First-principles data

formula & case & functional & remark & result \\
\hline
N vacancy plus O close to the interface between Al$_2$SiO$_5$ and the (0001) face of GaN & d = 1.5 Å into GaN, interface 1: Ga-polar GaN(0001)/Al$_2$SiO$_5$ & r²SCAN & one site in one model; shallow levels aren't counted & charge state stable throughout the band gap of GaN 1 e \\
diffusion of the interstitial C along the Σ9 (221)[1-10] symmetric tilt grain boundary in CsCl-type NiAl & - & r²SCAN & not checked against measurements & E$_{seg}$ relative to the same defect in bulk NiAl (negative = bound) -1.14 eV \\